## chromium iridium molybdenum oxide (Cr<sub>3</sub>Ir<sub>4</sub>MoO<sub>20</sub>) (space group No. 1)
DFT (r2SCAN) results
net spin moment: 0.00 Bohr magnetons per atom